Relaxed structures from a DFT study of these cases:
- an O vacancy with added 2 H near the interface of amorphous Al2O3 on amorphous SiO2
- an O vacancy near the interface of amorphous Al2O3 on amorphous SiO2

They can include metastable forms and reference structures, such as a clean host or a free molecule. Learned potentials proposed many of the starting structures, and made any amorphous part.

A periodic cell (Al52H2O147Si35), relaxed in r2SCAN:
236
Lattice="11 0 0 0 11 0 0 0 24.3453" pbc="T T T"
Al 2.387 8.422 0.035
Al 5.357 1.013 0.12
Al 2.493 2.915 0.142
O 2.88 6.348 0.204
Si 7.124 7.423 0.255
O 4.193 8.715 0.349
O 1.039 1.957 0.359
Si 8.896 5.159 0.417
O 4.071 2.166 0.499
Al 5.997 4.823 0.587
O 2.386 10.307 0.577
Al 0.878 0.219 0.746
Al 10.512 2.814 0.844
O 7.648 4.355 1.146
O 9.433 1.542 1.169
O 6.059 6.551 1.18
Al 9.852 7.766 1.23
O 8.092 8.314 1.253
Al 3.836 10.026 1.599
O 5.144 0.203 1.726
O 9.547 6.043 1.652
O 1.862 8.011 1.683
O 2.628 3.696 1.772
Al 2.379 6.331 1.939
O 5.43 4.107 2.072
Al 4.165 2.95 2.176
O 10.911 3.547 2.399
O 0.62 10.867 2.493
Al 8.505 1.277 2.565
O 10.517 8.534 2.602
Al 7.415 9.098 2.842
O 7.498 10.843 2.783
O 1.182 5.543 2.946
Al 5.423 6.788 2.921
Al 1.256 9.193 2.873
Al 7.126 4.119 3.006
Al 10.308 5.146 3.005
O 5.801 8.475 2.951
O 7.081 2.279 3.099
Al 1.509 3.695 3.203
O 3.676 6.449 3.192
O 3.064 9.89 3.165
Al 5.927 0.868 3.256
O 4.407 1.993 3.629
O 8.751 4.386 3.705
Al 0.314 0.874 3.907
O 1.637 2.01 3.913
O 6.347 5.611 3.921
O 9.604 1.383 3.957
O 8.394 8.388 4.093
O 10.176 6.267 4.341
Al 10.203 7.996 4.34
O 2.759 4.079 4.443
O 0.991 8.534 4.504
Al 3.861 10.292 4.674
O 5.547 10.842 4.675
Al 3.016 5.767 4.796
Al 3.152 2.343 4.991
Al 9.405 2.407 5.395
O 10.843 3.406 5.394
Al 9.151 5.199 5.377
O 0.242 10.887 5.428
O 2.992 0.537 5.595
O 3.557 8.797 5.582
O 4.399 5.725 5.831
Al 6.221 5.941 5.754
Al 7.905 8.203 5.812
O 7.988 6.378 5.987
Al 1.874 8.32 5.968
O 8.372 3.662 6.088
O 6.112 7.736 6.141
O 7.969 10.04 6.106
Al 6.503 0.037 6.223
O 1.989 6.587 6.165
O 9.854 8.364 6.188
Al 9.691 10.424 6.42
Al 1.584 0.146 6.566
O 6.555 1.674 6.625
O 9.505 1.245 6.704
O 3.528 2.959 6.692
O 10.311 5.526 6.773
Al 4.731 8.525 6.848
Al 10.989 3.961 7.029
O 6.085 4.601 7.033
Al 7.101 3.179 7.169
O 5.585 10.004 7.247
Al 4.324 4.561 7.269
O 1.68 9.515 7.321
O 1.241 1.464 7.664
O 1.56 4.244 7.692
Al 9.9 6.94 7.719
Al 1.828 5.967 7.921
Al 2.49 2.781 8.226
O 10.092 10.491 8.169
Al 10.485 1.317 8.31
O 10.125 3.119 8.36
O 3.551 5.88 8.366
O 8.739 8.131 8.501
O 3.992 8.711 8.466
O 0.506 6.992 8.584
O 8.718 5.703 8.768
O 7.347 3.323 8.98
O 4.24 3.62 8.997
Al 2.43 9.365 8.978
Al 5.66 9.586 8.986
Al 8.904 9.723 9.208
Al 8.984 4.055 9.335
O 7.275 10.366 9.33
Al 7.753 7.006 9.406
O 6.194 7.886 9.637
O 4.996 0.066 9.746
O 1.892 2.682 9.914
Al 5.823 3.653 9.863
O 2.371 10.868 9.886
Al 3.664 5.212 10.091
O 10.764 1.036 10.166
O 1.781 5.408 10.178
O 1.984 8.285 10.305
Al 6.589 0.59 10.545
O 5.519 5.297 10.464
Al 0.837 6.941 10.493
Al 1.538 1.183 10.781
O 9.489 9.851 10.821
O 9.765 4.098 10.891
O 8.213 1.181 10.968
O 5.869 2.387 11.118
O 7.754 6.706 11.145
O 10.248 7.219 11.098
Al 3.932 10.607 11.097
Si 9.597 0.396 11.203
Al 1.457 3.886 11.236
Al 5.921 6.98 11.236
O 4.001 6.911 11.452
O 3.291 4.072 11.636
Si 2.969 8.357 11.821
O 5.738 10.822 11.978
O 3.03 0.81 12.083
Si 9.053 7.049 12.13
O 0.923 2.287 12.175
O 7.557 3.974 12.237
H 3.928 6.454 12.321
O 1.661 7.196 12.318
Si 9.153 4.252 12.382
Si 6.401 2.948 12.601
O 0.825 4.787 12.622
O 10.15 0.575 12.715
O 6.033 7.809 12.789
O 9.257 5.722 13.033
O 8.602 8.233 13.134
Si 3.661 3.995 13.228
Si 10.757 1.964 13.3
O 5.268 3.869 13.322
H 3.289 8.466 13.305
O 9.681 3.136 13.392
Si 1.529 5.971 13.416
Si 6.059 0.219 13.517
O 6.806 1.673 13.51
Si 3.206 1.059 13.698
O 3.061 5.405 13.826
Si 7.12 8.428 13.805
O 3.071 2.666 13.958
O 6.915 10.025 14.146
O 4.623 0.479 14.216
O 2.108 0.186 14.482
O 0.694 6.458 14.691
O 0.14 1.737 14.845
O 7.07 7.712 15.251
Si 1.036 0.64 15.609
Si 0.012 6.534 16.145
O 0.205 10.396 16.164
O 9.841 5.435 16.395
O 10.359 7.995 16.404
O 1.815 1.327 16.819
Si 6.898 7.828 16.847
O 1.187 6.29 17.216
O 5.432 7.278 17.246
Si 10.693 9.327 17.259
O 7.116 9.404 17.298
O 7.833 6.705 17.542
O 8.207 1.162 17.6
O 1.723 3.761 17.657
Si 8.891 5.507 17.721
O 8.258 3.995 17.926
O 3.25 8.343 17.924
Si 1.873 2.238 18.128
O 9.457 9.928 18.087
Si 7.987 10.569 18.081
Si 1.887 5.261 18.226
O 3.447 5.698 18.253
Si 4.248 7.117 18.297
O 0.747 8.961 18.409
Si 8.053 2.506 18.573
O 3.309 2.015 18.846
O 9.799 6.063 18.951
Si 2.229 8.998 18.984
O 0.755 1.745 19.216
O 6.554 2.282 19.191
O 2.62 10.522 19.25
O 7.294 10.76 19.545
O 1.154 5.271 19.681
Si 3.34 0.792 19.912
O 9.076 2.415 19.851
O 4.737 7.257 19.853
Si 6.35 0.957 20.128
O 4.846 0.407 20.199
Si 10.704 5.747 20.259
O 2.351 8.115 20.337
Si 0.814 1.399 20.819
O 9.76 4.699 21.039
Si 3.676 7.52 21.061
O 2.403 1.23 21.187
Si 9.598 3.134 21.223
O 10.991 0.099 21.284
O 10.997 6.841 21.376
O 6.639 1.358 21.636
O 0.085 2.602 21.608
O 3.371 6.2 21.925
O 4.31 8.636 22.043
O 9.914 8.976 22.122
O 8.564 2.861 22.43
Si 10.11 10.515 22.533
Si 0.011 7.876 22.606
O 8.686 0.249 22.71
Si 7.719 1.533 22.809
O 1.522 8.366 22.911
O 2.485 4.077 23.25
Si 3.428 5.37 23.309
Si 5.06 9.159 23.342
O 5.133 10.732 23.356
O 6.472 8.375 23.51
O 4.96 4.913 23.601
O 7.999 6.237 23.884
O 10.831 10.512 23.962
O 10.492 7.364 24.051
O 6.88 1.751 24.168
O 10.005 4.182 24.218

A periodic cell (Al52H2O147Si35, charge +1, net moment 1 μB), relaxed in r2SCAN:
236
Lattice="11 0 0 0 11 0 0 0 24.3453" pbc="T T T"
Al 2.393 8.408 0.03
Al 5.36 1.004 0.127
Al 2.507 2.911 0.134
O 2.887 6.345 0.191
Si 7.132 7.417 0.238
O 4.197 8.71 0.349
O 1.052 1.956 0.358
Si 8.91 5.158 0.413
O 4.081 2.163 0.505
Al 6.012 4.815 0.583
O 2.378 10.296 0.584
Al 0.874 0.219 0.741
Al 10.527 2.815 0.84
O 7.665 4.35 1.146
O 9.457 1.538 1.173
O 6.078 6.545 1.177
Al 9.857 7.763 1.214
O 8.099 8.314 1.235
Al 3.834 10.021 1.593
O 5.144 0.193 1.733
O 9.549 6.043 1.654
O 1.874 8 1.685
O 2.645 3.707 1.763
Al 2.395 6.32 1.923
O 5.448 4.111 2.079
Al 4.18 2.952 2.174
O 10.927 3.548 2.401
O 0.62 10.873 2.494
Al 8.516 1.27 2.558
O 10.521 8.534 2.583
Al 7.425 9.097 2.816
O 7.505 10.84 2.777
Al 5.451 6.78 2.91
Al 1.26 9.2 2.85
Al 7.143 4.11 2.999
Al 10.328 5.15 2.994
O 1.204 5.545 2.956
O 5.817 8.467 2.959
O 7.096 2.274 3.105
Al 5.938 0.864 3.249
Al 1.529 3.692 3.189
O 3.704 6.441 3.172
O 3.068 9.888 3.167
O 4.421 1.993 3.629
O 8.77 4.377 3.709
Al 0.323 0.882 3.906
O 1.656 2.008 3.906
O 6.374 5.611 3.937
O 9.605 1.367 3.965
O 8.401 8.39 4.079
O 10.179 6.269 4.335
Al 10.206 7.999 4.312
O 2.783 4.075 4.431
O 0.977 8.566 4.492
Al 3.87 10.304 4.665
O 5.557 10.844 4.678
Al 3.048 5.763 4.753
Al 3.165 2.347 4.986
Al 9.405 2.391 5.397
O 10.868 3.343 5.42
Al 9.152 5.192 5.358
O 0.252 10.904 5.446
O 3.007 0.544 5.605
O 3.563 8.812 5.588
O 4.401 5.735 5.842
Al 6.232 5.938 5.759
Al 7.895 8.217 5.782
Al 1.878 8.345 5.934
O 8.022 6.392 6.031
O 8.381 3.66 6.093
O 1.991 6.602 6.089
O 6.118 7.73 6.129
O 7.979 10.04 6.107
Al 6.507 0.036 6.219
O 9.854 8.35 6.184
Al 9.7 10.432 6.421
Al 1.597 0.166 6.572
O 6.556 1.667 6.647
O 9.497 1.24 6.726
O 3.518 2.98 6.694
O 10.334 5.497 6.749
Al 4.736 8.513 6.847
Al 10.981 3.925 7.04
O 6.094 4.608 7.045
Al 7.106 3.176 7.172
O 5.606 9.979 7.244
Al 4.328 4.568 7.278
O 1.683 9.516 7.328
Al 9.833 6.941 7.598
O 1.265 1.457 7.709
O 1.539 4.246 7.726
Al 1.827 5.967 7.774
O 10.114 10.482 8.175
Al 10.495 1.309 8.315
Al 2.519 2.811 8.253
O 10.126 3.101 8.384
O 3.503 5.898 8.365
O 0.5 7.002 8.479
O 8.77 8.116 8.522
O 3.988 8.719 8.484
O 8.735 5.694 8.767
O 7.346 3.313 8.989
O 4.229 3.637 8.988
Al 2.429 9.364 8.968
Al 5.697 9.591 8.976
Al 8.928 9.71 9.211
Al 8.983 4.045 9.346
O 7.307 10.365 9.339
Al 7.752 6.993 9.399
O 5.055 0.168 9.631
O 6.215 7.895 9.618
Al 5.801 3.663 9.845
O 2.41 10.848 9.922
O 1.928 2.695 9.955
O 10.793 1.017 10.18
Al 3.673 5.368 10.156
O 1.755 5.467 10.278
Al 0.704 6.895 10.252
O 5.552 5.302 10.446
O 1.882 8.292 10.386
Al 6.638 0.633 10.494
Al 1.53 1.201 10.801
O 9.519 9.831 10.828
O 9.797 4.122 10.895
O 8.251 1.175 10.984
Al 4.006 10.796 10.972
O 5.865 2.384 11.1
O 7.787 6.727 11.14
Si 9.626 0.375 11.218
O 3.994 6.955 11.23
Al 5.876 6.973 11.226
Al 1.5 3.912 11.281
O 10.367 7.226 11.253
Si 3.046 8.212 11.6
O 3.307 4.131 11.702
O 5.697 10.832 11.904
O 3.016 0.754 12.088
O 0.945 2.306 12.201
O 7.575 3.937 12.198
Si 9.06 7.023 12.159
Si 9.159 4.231 12.38
Si 6.41 2.934 12.584
O 10.2 0.553 12.723
O 0.865 4.83 12.67
H 3.198 9.178 12.728
O 1.895 7.315 12.782
O 6.008 7.821 12.769
O 9.244 5.69 13.052
H 1.317 7.979 13.192
O 8.604 8.197 13.165
Si 10.777 1.953 13.318
O 5.314 3.858 13.342
Si 3.711 3.96 13.279
O 9.692 3.116 13.387
Si 6.05 0.185 13.466
O 6.786 1.637 13.471
Si 1.593 5.814 13.649
Si 3.211 0.995 13.711
Si 7.106 8.404 13.8
O 3.135 2.593 13.953
O 3.055 5.237 14.072
O 6.939 10.014 14.068
O 4.618 0.368 14.189
O 2.093 0.137 14.483
O 0.661 6.424 14.782
O 0.165 1.735 14.859
O 7.026 7.724 15.257
Si 1.041 0.623 15.631
Si 10.961 6.518 16.246
O 0.193 10.386 16.174
O 9.787 5.426 16.444
O 10.339 7.997 16.438
O 1.849 1.306 16.818
Si 6.854 7.833 16.86
O 5.386 7.269 17.231
O 1.147 6.271 17.29
Si 10.662 9.338 17.29
O 7.072 9.411 17.305
O 8.153 1.169 17.616
O 7.794 6.721 17.562
O 1.716 3.736 17.663
Si 8.829 5.505 17.77
O 3.192 8.306 17.907
O 8.188 4.001 17.961
Si 1.874 2.213 18.139
O 9.416 9.944 18.087
Si 7.941 10.576 18.097
Si 1.866 5.222 18.274
O 3.42 5.676 18.288
Si 4.213 7.102 18.298
O 0.712 8.981 18.442
Si 8.003 2.506 18.603
O 3.3 2 18.874
O 9.758 6.055 18.985
Si 2.208 8.985 18.989
O 0.741 1.699 19.199
O 6.512 2.275 19.229
O 2.639 10.499 19.235
O 7.263 10.756 19.567
O 1.109 5.203 19.711
O 4.725 7.273 19.841
Si 3.326 0.769 19.934
O 9.046 2.416 19.863
Si 6.325 0.951 20.169
O 4.825 0.397 20.26
Si 10.669 5.719 20.288
O 2.337 8.1 20.339
Si 0.784 1.381 20.811
O 9.708 4.694 21.076
Si 3.671 7.521 21.06
O 2.365 1.187 21.194
Si 9.585 3.122 21.238
O 10.93 0.106 21.282
O 0.003 6.82 21.383
O 0.09 2.616 21.577
O 6.636 1.362 21.669
O 3.385 6.192 21.915
O 4.299 8.638 22.042
O 9.914 8.952 22.127
O 8.596 2.81 22.471
Si 10.087 10.493 22.542
Si 0.02 7.861 22.605
O 8.647 0.19 22.746
Si 7.721 1.501 22.842
O 1.528 8.36 22.907
O 2.498 4.069 23.24
Si 3.439 5.363 23.298
Si 5.06 9.154 23.338
O 5.136 10.726 23.362
O 6.469 8.361 23.495
O 4.969 4.907 23.603
O 8.01 6.229 23.877
O 10.829 10.503 23.96
O 10.51 7.34 24.05
O 6.89 1.735 24.204
O 10.025 4.186 24.22

A periodic cell (Al52H2O147Si35, charge +1, net moment 1 μB), relaxed in r2SCAN:
236
Lattice="11 0 0 0 11 0 0 0 24.3453" pbc="T T T"
Al 2.397 8.39 0.025
Al 5.358 0.989 0.124
Al 2.513 2.904 0.126
O 2.885 6.335 0.176
Si 7.138 7.406 0.228
O 4.202 8.689 0.349
O 1.062 1.946 0.364
Si 8.918 5.147 0.402
O 4.083 2.152 0.505
Al 6.019 4.802 0.57
O 2.387 10.279 0.59
Al 0.888 0.207 0.743
Al 10.534 2.803 0.836
O 7.672 4.339 1.137
O 9.461 1.53 1.175
O 6.085 6.532 1.167
Al 9.86 7.754 1.208
O 8.101 8.302 1.229
O 9.557 6.032 1.645
Al 3.843 9.997 1.595
O 5.145 0.179 1.732
O 1.876 7.981 1.681
O 2.654 3.71 1.755
Al 2.4 6.3 1.91
O 5.456 4.102 2.071
Al 4.186 2.946 2.168
O 10.935 3.539 2.397
O 0.629 10.857 2.495
Al 8.521 1.257 2.557
O 10.525 8.522 2.58
Al 7.426 9.084 2.808
Al 1.268 9.183 2.847
O 7.507 10.827 2.773
Al 5.457 6.765 2.897
Al 7.152 4.098 2.986
Al 10.336 5.142 2.986
O 1.214 5.534 2.961
O 5.819 8.453 2.955
O 7.102 2.263 3.102
Al 5.94 0.854 3.242
Al 1.537 3.677 3.182
O 3.711 6.425 3.157
O 3.078 9.859 3.17
O 4.429 1.986 3.624
O 8.778 4.367 3.699
Al 0.331 0.868 3.905
O 1.669 1.989 3.891
O 6.386 5.604 3.928
O 9.609 1.345 3.966
O 8.401 8.378 4.074
O 10.18 6.26 4.327
Al 10.208 7.99 4.305
O 2.785 4.058 4.427
O 0.981 8.558 4.494
Al 3.044 5.75 4.734
Al 3.877 10.281 4.667
O 5.561 10.829 4.671
Al 3.171 2.332 4.977
Al 9.146 5.183 5.342
Al 9.415 2.365 5.401
O 10.89 3.293 5.426
O 0.261 10.894 5.451
O 3.015 0.529 5.601
O 3.569 8.803 5.616
Al 6.232 5.931 5.748
O 4.406 5.714 5.814
Al 7.896 8.21 5.777
Al 1.879 8.33 5.937
O 8.025 6.385 6.027
O 8.393 3.645 6.081
O 1.992 6.586 6.074
O 6.118 7.719 6.141
O 7.987 10.03 6.102
Al 6.518 0.029 6.202
O 9.856 8.341 6.175
Al 9.709 10.413 6.424
Al 1.609 0.152 6.571
O 6.564 1.659 6.626
O 9.5 1.22 6.735
O 3.524 2.963 6.691
O 10.329 5.473 6.73
Al 4.748 8.51 6.873
Al 10.981 3.907 7.032
O 6.098 4.597 7.036
Al 7.113 3.167 7.155
O 5.624 9.979 7.242
Al 4.328 4.559 7.252
O 1.691 9.505 7.342
Al 9.823 6.921 7.574
O 1.284 1.431 7.723
O 1.541 4.23 7.716
Al 1.826 5.951 7.761
O 10.127 10.463 8.181
Al 10.509 1.291 8.316
Al 2.52 2.803 8.251
O 3.512 5.901 8.327
O 10.137 3.083 8.386
O 0.49 6.985 8.441
O 8.774 8.107 8.511
O 4.005 8.769 8.522
O 8.731 5.677 8.752
O 7.355 3.288 8.972
O 4.227 3.647 8.983
Al 2.422 9.362 8.986
Al 5.72 9.634 8.976
Al 8.943 9.694 9.22
Al 8.991 4.031 9.343
O 7.328 10.382 9.35
Al 7.759 6.983 9.39
O 5.114 0.3 9.558
O 6.228 7.911 9.585
Al 5.816 3.677 9.817
O 1.95 2.688 9.963
O 2.488 10.835 9.973
Al 3.684 5.348 10.116
O 10.834 0.988 10.18
O 1.753 5.459 10.232
Al 0.668 6.868 10.212
O 5.574 5.311 10.403
O 1.876 8.253 10.353
Al 6.705 0.708 10.455
Al 1.534 1.214 10.831
H 4.573 9.248 10.786
O 9.511 9.841 10.84
Al 4.072 0.056 10.921
O 9.809 4.123 10.886
O 8.306 1.226 10.954
O 5.882 2.426 11.094
O 7.765 6.725 11.131
O 3.995 6.949 11.125
Si 9.651 0.381 11.221
Al 5.872 6.977 11.195
O 10.31 7.225 11.162
Al 1.507 3.934 11.291
O 3.314 4.154 11.697
Si 2.844 7.934 11.68
O 5.707 10.939 11.864
O 3.035 0.829 12.099
Si 9.052 7.039 12.136
O 0.944 2.323 12.209
O 7.592 3.973 12.189
H 3.418 9.215 12.177
Si 9.182 4.254 12.376
Si 6.414 2.992 12.583
O 10.202 0.572 12.727
O 0.867 4.864 12.652
O 5.978 7.855 12.725
O 1.919 7.29 12.79
O 9.26 5.717 13.035
O 8.579 8.211 13.132
Si 10.777 1.972 13.331
O 5.314 3.913 13.33
Si 3.702 4.014 13.29
Si 6.062 0.238 13.449
O 9.692 3.136 13.391
O 6.794 1.689 13.464
Si 1.581 5.899 13.622
Si 3.222 1.043 13.734
Si 7.084 8.425 13.763
O 3.156 2.635 13.972
O 6.941 10.044 14.005
O 3.034 5.263 14.081
O 4.632 0.396 14.173
O 2.108 0.175 14.487
O 0.623 6.37 14.796
O 0.157 1.741 14.868
O 6.986 7.761 15.225
Si 1.039 0.626 15.635
Si 10.937 6.517 16.238
O 0.2 10.382 16.167
O 10.309 7.998 16.439
O 9.76 5.427 16.46
O 1.833 1.311 16.831
Si 6.828 7.857 16.834
O 5.358 7.299 17.209
O 1.11 6.293 17.308
Si 10.648 9.338 17.279
O 7.055 9.434 17.278
O 7.764 6.742 17.537
O 8.124 1.192 17.612
O 1.715 3.75 17.66
Si 8.794 5.524 17.772
O 3.176 8.341 17.91
O 8.143 4.024 17.974
Si 1.865 2.229 18.144
O 9.402 9.969 18.062
Si 7.925 10.593 18.08
Si 1.843 5.24 18.268
O 3.395 5.704 18.283
Si 4.192 7.128 18.284
O 0.686 8.988 18.447
Si 7.975 2.523 18.607
O 3.292 2.004 18.875
O 9.71 6.074 18.998
Si 2.181 8.997 18.997
O 0.731 1.732 19.213
O 6.49 2.28 19.244
O 2.597 10.512 19.268
O 7.246 10.757 19.552
O 1.079 5.205 19.705
O 4.716 7.288 19.826
Si 3.309 0.781 19.943
O 9.027 2.431 19.861
Si 6.308 0.943 20.168
O 4.807 0.392 20.259
Si 10.645 5.731 20.281
O 2.323 8.097 20.338
Si 0.776 1.397 20.819
Si 3.663 7.518 21.047
O 9.698 4.704 21.084
O 2.36 1.223 21.206
Si 9.559 3.133 21.239
O 10.949 0.099 21.282
O 10.99 6.832 21.375
O 0.052 2.606 21.601
O 6.625 1.331 21.674
O 3.386 6.182 21.899
O 4.292 8.625 22.043
O 9.906 8.961 22.136
O 8.549 2.84 22.462
Si 10.098 10.501 22.542
Si 0.014 7.864 22.601
O 8.671 0.221 22.745
Si 7.712 1.508 22.838
O 1.523 8.358 22.906
O 2.501 4.058 23.231
Si 3.441 5.354 23.282
Si 5.059 9.138 23.334
O 5.13 10.71 23.365
O 6.472 8.351 23.487
O 4.97 4.899 23.595
O 8.016 6.217 23.868
O 10.508 7.332 24.044
O 10.837 10.502 23.963
O 6.885 1.727 24.206
O 10.034 4.172 24.215

A periodic cell (Al52H2O147Si35, charge +2), relaxed in r2SCAN:
236
Lattice="11 0 0 0 11 0 0 0 24.3453" pbc="T T T"
Al 2.4 8.381 0.026
Al 5.366 0.993 0.131
Al 2.522 2.906 0.13
O 2.891 6.336 0.178
Si 7.14 7.404 0.228
O 1.071 1.951 0.37
Si 8.927 5.148 0.407
O 4.204 8.693 0.356
O 4.092 2.157 0.514
Al 6.03 4.802 0.575
O 2.378 10.273 0.596
Al 0.883 0.211 0.738
Al 10.543 2.808 0.838
O 7.684 4.34 1.149
O 9.474 1.533 1.18
O 6.092 6.532 1.175
Al 9.861 7.757 1.2
O 8.102 8.302 1.23
O 9.567 6.036 1.65
Al 3.838 10.005 1.593
O 5.144 0.18 1.739
O 1.873 7.973 1.684
O 2.663 3.72 1.761
Al 2.407 6.294 1.911
O 5.467 4.109 2.083
Al 4.196 2.952 2.172
O 10.944 3.548 2.401
O 0.625 10.861 2.493
Al 8.521 1.256 2.551
O 10.521 8.528 2.573
Al 7.427 9.085 2.803
Al 1.265 9.188 2.834
O 7.507 10.828 2.775
Al 5.468 6.761 2.902
Al 7.16 4.095 2.99
Al 10.347 5.149 2.99
O 1.232 5.538 2.992
O 5.826 8.448 2.978
O 7.106 2.261 3.111
Al 5.943 0.853 3.244
Al 1.546 3.675 3.184
O 3.722 6.421 3.156
O 3.076 9.86 3.172
O 4.433 1.988 3.631
O 8.787 4.361 3.711
Al 0.326 0.873 3.898
O 1.671 1.987 3.895
O 9.604 1.343 3.966
O 6.398 5.604 3.95
O 8.399 8.387 4.08
O 10.172 6.27 4.33
Al 10.202 7.999 4.293
O 2.79 4.051 4.441
O 0.969 8.575 4.487
Al 3.042 5.748 4.716
Al 3.877 10.284 4.663
O 5.561 10.834 4.681
Al 3.174 2.329 4.976
Al 9.137 5.189 5.337
Al 9.406 2.367 5.393
O 10.894 3.27 5.44
O 0.252 10.902 5.454
O 3.018 0.531 5.609
O 3.563 8.809 5.624
O 4.395 5.714 5.823
Al 6.226 5.929 5.761
Al 7.881 8.219 5.774
Al 1.871 8.34 5.92
O 8.388 3.648 6.091
O 8.035 6.396 6.059
O 1.984 6.595 6.054
O 7.973 10.03 6.121
Al 6.503 0.03 6.213
O 6.111 7.711 6.171
O 9.853 8.35 6.179
Al 9.7 10.414 6.418
Al 1.601 0.163 6.561
O 9.482 1.221 6.737
O 6.543 1.654 6.669
O 3.512 2.964 6.711
O 10.331 5.469 6.725
Al 4.73 8.504 6.883
Al 10.965 3.899 7.035
O 6.088 4.598 7.061
Al 7.109 3.165 7.163
Al 4.316 4.559 7.249
O 1.69 9.513 7.34
O 5.609 9.97 7.251
Al 9.793 6.922 7.537
O 1.276 1.422 7.741
O 1.518 4.233 7.736
Al 1.804 5.953 7.715
Al 2.494 2.802 8.249
O 10.126 10.463 8.181
Al 10.491 1.288 8.306
O 3.477 5.899 8.335
O 10.131 3.078 8.398
O 0.475 6.979 8.432
O 8.771 8.099 8.521
O 4.005 8.763 8.571
O 8.73 5.672 8.76
O 7.356 3.282 8.99
O 4.21 3.659 9.014
Al 2.419 9.387 8.968
Al 5.729 9.604 8.971
Al 8.949 9.686 9.215
Al 8.989 4.029 9.347
Al 7.749 6.976 9.386
O 7.33 10.359 9.357
O 5.095 0.216 9.588
O 6.216 7.899 9.63
Al 5.817 3.661 9.823
O 1.937 2.689 9.976
O 2.474 10.826 10.018
Al 3.674 5.302 10.098
O 10.802 0.992 10.191
Al 0.636 6.841 10.182
O 1.744 5.462 10.287
O 5.565 5.293 10.427
O 1.855 8.249 10.364
Al 6.684 0.649 10.474
Al 1.491 1.226 10.841
O 9.527 9.815 10.838
Al 4.045 0.138 10.943
O 9.813 4.128 10.899
O 8.27 1.173 11.012
O 5.843 2.377 11.088
O 7.795 6.711 11.128
Si 9.638 0.354 11.236
O 3.973 6.891 11.183
Al 5.891 6.942 11.215
Al 1.489 3.93 11.306
O 10.382 7.217 11.268
Si 2.914 7.993 11.588
O 3.293 4.126 11.73
O 5.637 10.872 11.879
H 3.523 9.258 12.029
O 2.997 0.861 12.131
O 0.913 2.352 12.221
O 7.565 3.928 12.152
Si 9.058 7.015 12.158
Si 9.143 4.228 12.373
Si 6.399 2.94 12.573
O 10.227 0.544 12.733
O 0.883 4.911 12.682
O 5.983 7.797 12.751
O 1.998 7.443 12.922
O 9.229 5.681 13.052
O 8.583 8.189 13.15
Si 10.754 1.961 13.342
O 5.315 3.869 13.338
Si 3.712 3.978 13.304
H 1.412 8.101 13.34
O 9.656 3.111 13.389
Si 6.021 0.193 13.457
O 6.766 1.637 13.452
Si 1.596 5.819 13.732
Si 3.193 1.041 13.77
Si 7.084 8.389 13.786
O 3.131 2.635 14.023
O 6.911 10.007 14.007
O 3.072 5.267 14.102
O 4.599 0.379 14.194
O 2.067 0.158 14.493
O 0.655 6.485 14.807
O 0.145 1.752 14.878
O 7.001 7.737 15.247
Si 1.016 0.637 15.661
O 0.173 10.394 16.186
Si 10.939 6.544 16.285
O 9.776 5.437 16.441
O 10.312 8.018 16.462
O 1.839 1.321 16.829
Si 6.844 7.846 16.86
O 5.372 7.292 17.221
O 1.142 6.285 17.297
O 7.077 9.422 17.293
Si 10.646 9.355 17.321
O 7.781 6.725 17.548
O 8.135 1.18 17.622
O 1.726 3.752 17.655
Si 8.811 5.506 17.77
O 3.188 8.334 17.913
O 8.171 4.006 17.958
O 9.407 9.966 18.117
Si 7.927 10.59 18.109
Si 1.872 2.234 18.154
Si 1.865 5.234 18.282
O 3.415 5.699 18.287
Si 4.207 7.126 18.301
O 0.706 8.987 18.454
Si 7.985 2.514 18.614
O 3.297 2.009 18.881
O 9.75 6.059 18.975
Si 2.203 8.999 19.006
O 0.732 1.735 19.21
O 6.496 2.282 19.243
O 2.614 10.517 19.259
O 7.239 10.76 19.572
O 1.099 5.203 19.71
O 4.729 7.29 19.838
O 9.031 2.429 19.87
Si 3.313 0.785 19.952
Si 6.308 0.957 20.184
O 4.809 0.403 20.276
Si 10.659 5.727 20.284
O 2.337 8.098 20.343
Si 0.774 1.401 20.821
O 9.698 4.707 21.076
Si 3.674 7.52 21.061
O 2.356 1.221 21.207
Si 9.563 3.136 21.247
O 10.94 0.106 21.274
O 10.998 6.837 21.366
O 0.06 2.616 21.6
O 6.622 1.359 21.685
O 3.397 6.181 21.904
O 4.293 8.632 22.051
O 9.91 8.962 22.129
O 8.56 2.843 22.474
Si 10.093 10.503 22.537
Si 0.017 7.867 22.597
O 8.663 0.219 22.739
Si 7.716 1.514 22.847
O 1.526 8.355 22.908
O 2.509 4.058 23.233
Si 3.45 5.352 23.287
Si 5.063 9.143 23.343
O 5.137 10.714 23.373
O 6.474 8.349 23.49
O 4.978 4.897 23.604
O 8.016 6.213 23.873
O 10.504 7.329 24.036
O 10.834 10.508 23.956
O 6.896 1.728 24.221
O 10.044 4.177 24.218
